Computed values

Cu2GeScSi (P4/nmm), compare: mixture
functional: RPBE against the same mixture
energy in RPBE above the mixture of its competing phases: 34 meV per atom